DFT results

SnCSi2O8 in C2, monoclinic, -1.5% biaxial strain parallel to (001) | DFT-LDA | calculated minimum direct band gap 2.775 eV